rVV10 predicts that NbSnS2Se2 (space group C2/m) (+1.5% shear strain between [010] and [001]) has an electronic DOS in a window of about ±0.2 eV centered on the Fermi energy of 0.412 states/eV per atom, a strain energy of 0.580 meV per atom and a shear stress τ of 0.520 GPa. DFT (r2SCAN) predicts that InTi2N MAX phase (uniaxial strain ∥ [1-100]: -2.4%) has an electronic DOS in a window of about ±0.2 eV centered on the Fermi energy of 0.483 states/eV per atom, a strain energy of 6.400 meV per atom and a uniaxial tensile stress (negative in compression) of -6.190 GPa.